Computed values

compound  system  theory  density of electronic states g(E) within roughly 0.2 eV on either side of the Fermi level [states/eV per atom]  ΔE vs. the undeformed cell [meV/atom]  longitudinal stress in uniaxial tension (+) or compression (−) [GPa]
epsilon-Hf3N2  ε_[0001] = +2%, uniaxial  r2SCAN  0.269  5.721  6.955